DFT results

Compound; Space group; System; Method; Remark; Result; measured
(11-20)-oriented BaCdOS surface; P6_3mc; thickness t = 8.3 Å; PBEsol+D3; -; ionization potential 4.21 eV; -
Cu4Hf2Se5S; Pm; -; PET-MAD-S 1.6 (machine-learned potential); -; energy of formation -0.88 eV per atom; -
ZrTi4Ir; C2/m; Ag incorporated on the Ti sublattice (Ag(Ti)) (13-fold site), 1 out of 24; DFT-r2SCAN; -; density of states within about 0.4 eV of the Fermi level 1.031 states/eV per atom; -
cubic TaC; -; -; DFT-r2SCAN; -; lattice constant a 4.468 Å; a = 4.454 Å (cubic)
Ga4Se3S; Cm; sheet, 1 layer; rev-vdW-DF2; doubtful; ionization potential 6.16 eV; -
PtSiSb; Pbca; -; DFT-HSE06; -; "calculated widest gap near the Fermi level 0.463 eV; calculated gap between filled and empty levels 0.463 eV"; -
Ag3Sn; Pm-3m; Au incorporated on the Ag sublattice (Au(Ag)), 1 out of 24; OFR2; doubtful; density of states within about 0.4 eV of the Fermi level 0.289 states/eV per atom; -
Zr4N3; R3m; neutral N-site vacancy (V(N)) (site 3 of 3), 28-atom cell, Zr-rich growth conditions; MACE-MPA-0 (machine-learned potential); -; defect formation energy -0.50 eV; -